Simulation summary

Crystal	Case	Functional	Remark	Substitution energy (Pt taken from solid Pt, Ni returned to ferromagnetic solid Ni) [eV]
Pt substituting for one Ni atom at a depth of 4.0 Å in Ni/Si-terminated NiSi(111)	axes b < a < c	BEEF-vdW on rescaled rev-vdW-DF2 geometries	the same calculation in rev-vdW-DF2 missed its lab check on pure metals	-0.14